DFT results

## TiNb5C5 (space group C2/m), (101) surface
r2SCAN results
workfunction: 3.8 eV

## TiNb7 (space group I4/mmm), (100) face
LDA results
workfunction: 4.8 eV

## Mn7Ru3 (space group P2_1)
r2SCAN results
computed band gap E_g: 0.0 eV

## MgMo2O4 (space group Fd-3m)
r2SCAN+U+rVV10 results
site magnetic moment (max.): 1.74 Bohr magnetons
magnetization: 0.00 T
min(E_non-FM) − E_FM: -229 meV per magnetic atom

## Ba4VN4 (space group P-1)
r2SCAN+rVV10 results
magnetization M: 0.0 μB/atom

## Zr24P8H (space group P2), (101) face
r2SCAN+rVV10 results
surface energy per unit area: 2.0 J m⁻²

## Ag4GaIr3(SO4)8 (space group C2/m)
HSE06 results
average volume per atom: 13 Å³/atom

## BaYCuS3 (space group Cmcm), gap: HSE06, wavelength: 589, thickness: 500
r2SCAN with independent particles and HSE06's gap results
polarization anisotropy of the absorption onset: 0.47 eV
α(589 nm): 0.00 per μm
theoretical maximum solar cell efficiency for a film 500 nm thick: 5.8 %
electronic contribution to the relative permittivity at the independent-particle level: 5.77

## zircon-type NbBO4
HSE06 results
computed band gap E_g: 4.2 eV

## Lu2Be2SiO7 (space group P-42_1m)
r2SCAN+rVV10 results
average volume per atom: 10 Å³/atom

## CdAlSbS (space group Pca21)
a fit to the RPA's screening (on r2SCAN's bands) results
range-separation parameter: 1.17 Å⁻¹

## CaMo6S8 (space group R-3), (11-20) face
r2SCAN results
surface energy per unit area: 0.5 J m⁻²

## La2Ag2Zn15 (space group R-3m)
r2SCAN results
average volume per atom: 17 Å³/atom

## Y3Ni2Ga9 (space group Immm)
r2SCAN results
magnetization M: 0.0 μB/atom

## Ti5TaC3 (space group P-3m1)
r2SCAN results
remark: the magnetic order is undecided
site magnetic moment (max.): 0.06 Bohr magnetons
magnetization: 0.04 T
magnitude of the spin polarization at the Fermi level: 29 %
min(E_non-FM) − E_FM: 2 meV per magnetic atom

## Ta3W (space group Immm)
r2SCAN results
magnetization M: 0.0 μB/atom